{"formula": "F₂O₆P₂Zr", "sg": "P3̄m1", "xc": "DSH", "calculated Eg (direct) [eV]": 8.378}
{"formula": "MnP₂SrV", "sg": "I4̄m2", "xc": "rVV10", "remark": "doubtful", "frequency of the lowest Γ-point optical mode (negative values denote imaginary frequencies) [cm^-1]": 106.2}